DFT results

| Formula | Symmetry | System | Functional | Remark | Result |
|---|---|---|---|---|---|
| Cs2Ta3Ru2MoTe6 | Pm, #6 | - | vdW-DF3-opt2 | - | crystal density 7.66 g/cm³; E_compound − E_competing phases 15 meV per atom; DOS at the Fermi level 0.31 per eV per atom |
| Ba2Re2O9 | Pnma, #62 | temperature: 300 | r2SCAN | - | 4-phonon to total scattering rate ratio for heat-carrying modes (phonon BTE, r2SCAN, 300 K) 17.0 %; Λ at κ_cum/κ_L = 0.5 (r2SCAN phonon BTE, 300 K) 1.3 nm |
| CeThON2 | P3m1, #156 | - | HSE06 | - | calculated E_g 2.25 eV |
| NiPtO3 | R3c, #161 | - | HSE06 | - | calculated E_g 2.54 eV |
| gallium antimonate (GaSbO4) | P21/c, #14 | (11-1) surface plane | r2SCAN | - | surface energy per unit area 1.20 J/m2 |
| Tb4FeCr3O12 | P2/m, #10 | - | HSE06 | 4f levels left out | calculated E_g (with SOC) 2.90 eV |
| Ba122 (BaFe2As2) | I4/mmm, #139 | - | r2SCAN | - | G 36 GPa; E-modulus 90 GPa |
| Dy2Ni2PbSb | P-4m2, #115 | (001) surface plane, non-spin-polarized | r2SCAN | - | surface energy per unit area 1.19 J/m2 |